Calculated properties

At the RPBE at r2SCAN's lattice level, a C–C defect pair (CO–CO) in ferroelectric orthorhombic HfO2 (net charge +4, oxygen site of coordination number 4, defect symmetry C1) shows a length of the defect's C-C bond of 1.353 Å.

At the rev-vdW-DF2//r2SCAN+rVV10 level, the reaction O-H* + WF6 → O-WF5* + HF (first ligand exchange) on dried amorphous SiO2, with strained, exposed Si and 1.4 free OH per nm² (1.45 nm² cell) (remark: r2SCAN+rVV10 missed its lab check on barriers; one patch of a glass that a learned potential made) shows a ΔE‡ relative to separated reactants of 0.41 eV and a reverse barrier from the adsorbed products of 1.04 eV.